Calculated properties

Compound & Case & Theory & Remark & Lower end of the Ge–Ge bond-length range [Å] & Maximum Ge–Ge bond length [Å] & Ge(surface)-O(adsorbate) bond distance [Å] \\
\hline
Ge(100)-(2×1), with one H on each dimer atom & surface Ge atom (bonded to 3 Ge, and to O of the adsorbate; 0.1 Å below the adsorbate-free surface's top heavy atom) beside reacted O3 (turned into HO3 (with H from the slab, on Ge)), coverage 0.78 per nm² & r2SCAN+rVV10 & other products may be lower & 2.44 & 2.51 & 1.84 \\